Calculations on a self-supporting film (orientation (100), thickness 1.22 nm) of AlPt in P2_13, no. 198 (10 atomic layers, Al/Pt termination on both surfaces, each cut 0.92 Å above the next Al/Pt layer, ordered H adlayer on the top surface at 4.2 atoms/nm², T = 300 K, transport along the higher-conductance in-plane <100> direction) with RPBE on rescaled r2SCAN geometries (remark: not checked against measurements) yield a ballistic-limit G/W of 5.00 G₀/nm, a Sharvin conductance per unit area of 0.314 ×10¹⁵ S/m², a ballistic conductance per unit area relative to bulk of 1.35, a conductivity ratio σ/σ_bulk assuming equal, constant relaxation times of 1.33 and a fraction of the adsorbate-free film's ballistic conductance along the same lattice direction of 0.980.
With r²SCAN, we obtain for a self-supporting film (orientation (0001), thickness 5.1 nm) of Ti in P6_3/mmc, no. 194 (22-monolayer film, J ∥ [1-100], 300 K) (remark: not checked against measurements; magnetic here, unlike the bulk, perhaps spuriously; functionals differ widely on its moments) a width-normalized ballistic conductance at ΔEF = -0.2 eV of 34.3 G₀/nm, a width-normalized ballistic conductance at ΔEF = -0.1 eV of 35.4 G₀/nm, a width-normalized ballistic conductance at ΔEF = +0.1 eV of 43.6 G₀/nm and a width-normalized ballistic conductance at ΔEF = +0.2 eV of 56.3 G₀/nm.
Calculations on a self-supporting film (orientation (11-20), thickness 0.2 nm) of Al3Cu2 in P-3m1, no. 164 (1-atomic-layer slab, [1-100] transport direction, 300 K) with r²SCAN (remark: not checked against measurements) yield a width-normalized ballistic conductance at ΔEF = -0.2 eV of 2.91 G₀/nm, a width-normalized ballistic conductance at ΔEF = -0.1 eV of 2.71 G₀/nm, a width-normalized ballistic conductance at ΔEF = +0.1 eV of 2.18 G₀/nm and a width-normalized ballistic conductance at ΔEF = +0.2 eV of 1.81 G₀/nm.
With r²SCAN, we obtain for a self-supporting film (orientation (110), thickness 0.73 nm) of SiTa2 in I4/mcm, no. 140 ([1-1-1] transport at 300 K, 7 atomic layers, two Ta-terminated surfaces with an as-cut outer Ta–Si interlayer distance of 0.75 Å) (remark: not checked against measurements) a width-normalized ballistic conductance at ΔEF = -0.2 eV of 5.90 G₀/nm, a width-normalized ballistic conductance at ΔEF = -0.1 eV of 4.97 G₀/nm, a width-normalized ballistic conductance at ΔEF = +0.1 eV of 5.95 G₀/nm and a width-normalized ballistic conductance at ΔEF = +0.2 eV of 5.63 G₀/nm.